Calculations on SrAuCuGe2 (I-4m2) ((001) plane strained biaxially by +0.75%) with DFT (PBEsol) yield a strain normal to the (001) plane of -0.637 %. With r2SCAN meta-GGA, we obtain for SrAl2Te4 (I422) ((001) plane strained biaxially by -2.25%) a strain normal to the (001) plane of 0.945 %. With r2SCAN meta-GGA, we obtain for aluminum thiophosphate (AlPS4) (I-4) ((001) plane strained biaxially by +1.5%) a strain normal to the (001) plane of -1.597 %. With r2SCAN meta-GGA, we obtain for ordered Si0.5Ge0.5O2 (Cc) ((001) plane strained biaxially by -0.8%) a strain normal to the (001) plane of 0.216 %. With HSE06 hybrid DFT, we obtain for ordered PbSe0.5Te0.5 (P4/nmm) ((001) plane strained biaxially by +2.4%) a strain normal to the (001) plane of -0.306 %. With r2SCAN meta-GGA, we obtain for Nb2Pd (I4/mcm) ((001) plane strained biaxially by -0.8%) a strain normal to the (001) plane of 0.599 %. Calculations on MgAuZn2Se4 (I-42m) ((001) plane strained biaxially by +1.2%) with r2SCAN meta-GGA yield a strain normal to the (001) plane of -1.545 %. Calculations on kesterite copper zinc tin sulfide ((001) plane strained biaxially by -2.4%) with r2SCAN meta-GGA yield a strain normal to the (001) plane of 2.954 %. Calculations on In2GeTe (I-42d) ((001) plane strained biaxially by +0.8%) with r2SCAN meta-GGA yield a strain normal to the (001) plane of -0.848 %. With r2SCAN meta-GGA, we obtain for NbMoN (P4/nmm) ((001) plane strained biaxially by +1%) a strain normal to the (001) plane of -0.571 %. With r2SCAN meta-GGA, we obtain for scheelite hafnium germanate ((001) plane strained biaxially by +2.4%) a strain normal to the (001) plane of -1.924 %. With r2SCAN meta-GGA, we obtain for ordered Sr0.5Ca0.5RuSi0.25Ge0.75 (I4mm) ((001) plane strained biaxially by +1.6%) a strain normal to the (001) plane of -1.885 %. Calculations on D022 VNi3 ((001) plane strained biaxially by -1.5%) with r2SCAN meta-GGA yield a strain normal to the (001) plane of 1.651 %. Calculations on LaHg3Al (I4mm) ((001) plane strained biaxially by -0.5%) with r2SCAN meta-GGA yield a strain normal to the (001) plane of 0.526 %. Calculations on Cs2Na2Mg4SbAs3 (I4mm) (-1.2% biaxial strain in the (001) plane) with r2SCAN meta-GGA yield a strain normal to the (001) plane of 0.911 %. With r2SCAN meta-GGA, we obtain for ordered Mg0.5Cd0.5PtIn (P-4m2) ((001) plane strained biaxially by -2%) a strain normal to the (001) plane of 2.638 %. With r2SCAN meta-GGA, we obtain for Au2AgIn2Sn (P-4m2) ((001) plane strained biaxially by -1.5%) a strain normal to the (001) plane of 2.587 %. Calculations on ordered In2Sb0.5P0.5Bi (I-4) ((001) plane strained biaxially by +1%) with r2SCAN meta-GGA yield a strain normal to the (001) plane of -1.111 %. Calculations on ordered LiCl0.5I0.5 (I-42d) ((001) plane strained biaxially by +1.5%) with r2SCAN meta-GGA yield a strain normal to the (001) plane of -2.028 %. With r2SCAN meta-GGA, we obtain for chalcopyrite ZnGeSb2 (I-42d) (-1.5% biaxial strain in the (001) plane) a strain normal to the (001) plane of 1.369 %. Calculations on MgZn2O3 (I4/mmm) ((001) plane strained biaxially by +0.75%) with r2SCAN meta-GGA yield a strain normal to the (001) plane of -0.715 %. With r2SCAN meta-GGA, we obtain for Sr2CuZnO4 (P4/mmm) ((001) plane strained biaxially by +2%) a strain normal to the (001) plane of -0.976 %. Calculations on ScZrTaO6 (P42nm) (-1.2% biaxial strain in the (001) plane) with HSE06 hybrid DFT yield a strain normal to the (001) plane of 0.780 %. Calculations on Al4NPAs2 (P-42m) ((001) plane strained biaxially by -2%) with HSE06 hybrid DFT yield a strain normal to the (001) plane of 1.877 %.